Simulation summary

Within r2SCAN, α-B2O3 [P3121] (at 300 K) is found to have a lattice thermal conductivity (a) of 11 W/(m K), a lattice thermal conductivity (b) of 11 W/(m K) and a lattice thermal conductivity (c) of 4.9 W/(m K). In experiments on B2O3 (amorphous), the thermal conductivity is 0.58 W/(m K) (300 K).

orthorhombic Ba2MgS3 [Pnma, orthorhombic] (at 600 K) was studied in r2SCAN+rVV10, where its lattice thermal conductivity (a) equals 1.1 W/(m K), its lattice thermal conductivity (b) equals 1.7 W/(m K) and its lattice thermal conductivity (c) equals 0.94 W/(m K).

Within r2SCAN, cubic Ca6PdO8 [Fm-3m, cubic] (at 600 K) is found to have a lattice thermal conductivity of 6.0 W/(m K), an isotopically pure lattice thermal conductivity of 6.1 W/(m K), a lattice thermal conductivity in 100 nm grains of 4.3 W/(m K), a lattice thermal diffusivity of 2.1 mm²/s, an isochoric heat capacity of 2.80 MJ/(m³ K) and a heat capacity weighted anharmonic linewidth percent of frequency of 3.1.

Within r2SCAN+rVV10, rhombohedral BTe [R-3m, rhombohedral] (at 600 K) is found to have a lattice thermal conductivity of 25 W/(m K), an isotopically pure lattice thermal conductivity of 31 W/(m K), a lattice thermal conductivity in 100 nm grains of 14 W/(m K), a lattice thermal diffusivity of 14 mm²/s, an isochoric heat capacity of 1.84 MJ/(m³ K) and a heat capacity weighted anharmonic linewidth percent of frequency of 1.1.